First-principles data

1. low-density non-crystalline InGaZnO₄ (mass density 5.24 g/cm³), O atom (neighbours Zn at 2.06 Å (which has 4 O), In at 2.16 Å (5 O), In at 2.21 Å (3 O), In at 2.22 Å (5 O); 3.08 Å from the defect) at an O vacancy holding one H (charge 0; as H on metal; the missing O was bonded to 2 In and 1 Ga; nearest metals Ga at 1.9 Å, In at 2.3 Å, In at 2.4 Å, In at 2.9 Å and Ga at 3.2 Å): HSE06 on r2SCAN geometries (remark: not checked against measurements; a learned potential made the glass; this form is never the stable one in HSE06) A_iso(¹⁷O) -137 MHz, principal ¹⁷O HFCC (smallest in magnitude) -122 MHz, ¹⁷O hyperfine principal value (intermediate in magnitude) -122 MHz, ¹⁷O hyperfine tensor eigenvalue of greatest magnitude -168 MHz